Within r²SCAN+U, V4OF11 (space group P1) is found to have an enthalpy of formation of -3.1 eV per atom.

cubic SrNa₆Cl₈ (space group Fm3̄m) was studied in r²SCAN+rVV10, where its enthalpy of formation equals -2.3 eV per atom.

Within r²SCAN, sodalite-type Ga₃Na₄Ge₃O₁₂Cl is found to have an enthalpy of formation of -2.0 eV per atom.

Rb3Cu2ZnF9 (space group P-3m1) was studied in r²SCAN, where its enthalpy of formation equals -2.5 eV per atom.

monoclinic BiRh₂Zr₂As (space group Pm) was studied in r²SCAN, where its enthalpy of formation equals -1.0 eV per atom.

Within r²SCAN, trigonal RhMn₈Nb₃ (space group P3m1) is found to have an enthalpy of formation of -0.1 eV per atom.

Within r²SCAN+U, trigonal CeFeP₂O₈ (space group P3̄) is found to have an enthalpy of formation of -2.7 eV per atom.

orthorhombic MnCr₅ (space group Cmmm) was studied in r²SCAN, where its enthalpy of formation equals 0.0 eV per atom.

Within r²SCAN+rVV10, BaSrIn2Cl6 (space group R3) is found to have an enthalpy of formation of -2.1 eV per atom.

Within r²SCAN+rVV10, C12H10BrCuN6 (space group P-1) is found to have an enthalpy of formation of 0.0 eV per atom.

Within r²SCAN, tetragonal Ir₄ScCa₂Ge₃ (space group P4̄m2) is found to have an enthalpy of formation of -0.8 eV per atom.

ZrNb2As (space group Cmcm) was studied in r²SCAN, where its enthalpy of formation equals -0.7 eV per atom.

RaPb4Se5 (space group Immm) was studied in r²SCAN+rVV10, where its enthalpy of formation equals -1.0 eV per atom.

Sr2Ni4GeP3 (space group P4mm) was studied in r²SCAN, where its enthalpy of formation equals -0.8 eV per atom.

tetragonal In₂NaRbBr₈ (space group I4̄m2) was studied in r²SCAN+rVV10, where its enthalpy of formation equals -1.2 eV per atom.

Within r²SCAN, Na4CeHo3S8 (space group R-3m) is found to have an enthalpy of formation of -2.1 eV per atom.

trigonal ThCoI (space group P3̄m1) was studied in r²SCAN+rVV10, where its enthalpy of formation equals -0.7 eV per atom.

La2YBi3 (space group P-3m1) was studied in r²SCAN+rVV10, where its enthalpy of formation equals -1.2 eV per atom.

Within r²SCAN, tetragonal Sn₂Zn₂La (space group I4/mmm) is found to have an enthalpy of formation of -0.4 eV per atom.

orthorhombic GaZn₅Rh₆ (space group Cmmm) was studied in r²SCAN, where its enthalpy of formation equals -0.5 eV per atom.

Within r²SCAN+U, MnSb2O6 (space group P-31m) is found to have an enthalpy of formation of -1.8 eV per atom.

tetragonal PdIrY₂ (space group P4/mmm) was studied in r²SCAN, where its enthalpy of formation equals -0.9 eV per atom.

Within r²SCAN, Ba2PdAu2 (space group C2/m) is found to have an enthalpy of formation of -0.7 eV per atom.

Within r²SCAN, Ta6Nb3Pt (space group P21/m) is found to have an enthalpy of formation of -0.2 eV per atom.

CeNiPaS4 (space group P-1) was studied in r²SCAN, where its enthalpy of formation equals -1.8 eV per atom.

Within r²SCAN+rVV10, triclinic C₃₄H₂₂N₄O₈ (space group P1̄) is found to have an enthalpy of formation of -0.2 eV per atom.

triclinic Mo₂ZnCuO₈ (space group P1) was studied in r²SCAN+U, where its enthalpy of formation equals -1.7 eV per atom.

Within r²SCAN, tetragonal Sn₂PtFeTa₂ (space group I4̄2d) is found to have an enthalpy of formation of -0.3 eV per atom.

triclinic Cr₂Se₃ (space group P1̄) was studied in r²SCAN, where its enthalpy of formation equals -0.8 eV per atom. In the lab, Cr2Se3 (γ) shows a formation enthalpy of -246.7 kJ/mol (298.15 K, from Gibbs energy at 453 K and calorimetric entropies, electrochemical cell).

Within r²SCAN+U, cubic VMg₃O₄ (space group Pm3̄m) is found to have an enthalpy of formation of -2.8 eV per atom.

Within r²SCAN, orthorhombic Mo₇Ta (space group Immm) is found to have an enthalpy of formation of -0.1 eV per atom.

monoclinic Au₈Pd₂Sc (space group C2/m) was studied in r²SCAN, where its enthalpy of formation equals -0.3 eV per atom.